{"formula": "tetragonal MgHfZrCu", "sg": "P4mm", "xc": "DFT (r2SCAN)", "spectral width of the indefinite-permittivity range [eV]": 0.00, "mean interband ε″ (800–2500 nm)": 41}
{"formula": "Y2MnO2Se2", "sg": "P-4m2", "xc": "DFT (r2SCAN)", "Se 4p orbital occupancy per atom": 4.9, "occupied Se 4p band center relative to the valence band maximum [eV]": -2.18}
{"formula": "orthorhombic RbEuGaTe₃", "sg": "Cmcm", "xc": "r²SCAN+rVV10", "formation enthalpy [eV/atom]": -1.18}
{"formula": "orthorhombic Ti₂VMo₃", "sg": "Cmmm", "xc": "DFT (r2SCAN)", "cell volume per atom [Å^3/atom]": 15.2}
{"formula": "tetragonal CoFeAlO₄", "sg": "P4₁", "xc": "r²SCAN+U shifted to the HSE06 gap", "refractive index n (λ → ∞)": 2.06, "high-frequency dielectric constant": 4.26, "n at 589 nm": 2.17, "optical birefringence (λ → ∞)": 0.007, "birefringence value (Δn) at λ = 589 nm": 0.008, "Abbe's number": 11}
{"formula": "trigonal CeZnGeH", "sg": "P3m1", "xc": "DFT (r2SCAN)", "cell volume per atom [Å^3/atom]": 17.0}
{"formula": "tetragonal Ca₂MgNi₃Ge₄", "sg": "P-4m2", "xc": "DFT (r2SCAN)", "ρ × λ (worst axis) [×10⁻¹⁶ Ω m²]": 20.2}
{"formula": "tetragonal BaMg₉Au₂", "sg": "I4₁/amd", "xc": "DFT (r2SCAN)", "C_abs/V of a small sphere in water (400–700 nm) [μm²/μm³]": 15, "C_abs/V of a small sphere in water (700–1350 nm) [μm²/μm³]": 3.5}
{"formula": "monoclinic MgIn₂Ga₃", "sg": "C2/c", "xc": "DFT (r2SCAN)", "unscreened plasma frequency [eV]": 7.59, "root-mean-square Fermi velocity [×10⁵ m/s]": 11.3, "λ × ρ0 [×10⁻¹⁶ Ω m²]": 10.2, "smallest principal plasma frequency [eV]": 6.89, "highest plasma frequency ωp in any direction [eV]": 8.34, "product of bulk resistivity and mean free path (ρ0λ) along the optimal axis [×10⁻¹⁶ Ω m²]": 8.61}
{"formula": "monoclinic CsTc₃Se₄Br₂", "sg": "P2₁/c", "xc": "r²SCAN+rVV10", "E(VB) − E(VB−1) [eV]": 0.00}
{"formula": "tetragonal BaMg₂IrIn", "sg": "P4/mmm", "xc": "DFT (r2SCAN)", "In 5p orbital occupancy per atom": 2.9, "indium 5p band centre (filled states only, Fermi level at zero) [eV]": -2.20}
{"formula": "tetragonal VCrPd₄", "sg": "P4/mmm", "xc": "DFT (r2SCAN)", "formation enthalpy [eV/atom]": -0.20}